Computed values

According to DFT-r2SCAN, YPd₅Se (yttrium palladium selenide) [No. 123] ([001] axis strained by +3%, remaining dimensions unchanged) has an average nearest-neighbour interatomic distance of 2.693 Å, a minimum first-shell coordination distance d_min of Pd of 2.603 Å and a maximum first-shell bond length around palladium of 2.934 Å.
According to DFT-HSE06, BaZrN₂ (barium zirconium nitride) [No. 129] ([001] axis strained by +3%, remaining dimensions unchanged) has an average nearest-neighbour interatomic distance of 2.272 Å, a minimum first-shell coordination distance d_min of N of 2.001 Å and a maximum first-shell bond length around nitrogen of 2.209 Å.
At the DFT-r2SCAN level, In₃ScO₆ (indium scandium oxide) [No. 148] (at the lattice parameters of Y₃ScO₆) shows an average nearest-neighbour interatomic distance of 2.169 Å and an average In-site bond length (6 nearest neighbors) of 2.272 Å.
At the DFT-r2SCAN level, the Sc-Co compound ScCo [No. 63] (at the lattice parameters of YCo) shows an average nearest-neighbour interatomic distance of 2.531 Å and an average Sc-site bond length (7 nearest neighbors) of 2.940 Å.